DFT results

## NaSr2InI4Br2 [P1]
r2SCAN+D3(BJ)-ATM results
mean electron effective mass: 0.97 m_e

## Na2CdSnSeS3 [P1]
r2SCAN+D3(BJ) results
mean electron effective mass: 0.31 m_e

## AsP<sub>3</sub>O<sub>4</sub>F<sub>4</sub> [P1, no. 1]
r2SCAN+D3(BJ) results
remark: doubtful: it relaxed to a cell whose proportions differ from the given one's by over 8%
mean electron effective mass: 1.28 m_e

## K<sub>2</sub>ScInI<sub>4</sub>Br<sub>2</sub> [P-1, no. 2]
DFT (PBEsol) results
remark: doubtful
mean electron effective mass: 0.89 m_e